Computed values

We ran r2SCAN+rVV10 on a MoSe₂ (0001) (P6₃/mmc)/AlNbO₄ (001) (C2/m) stack and found that its interface separation energy is 0.39 J m⁻², its smallest cross-interface atomic separation is 3.21 Å and its interface dipole potential step ΔV is -0.05 eV.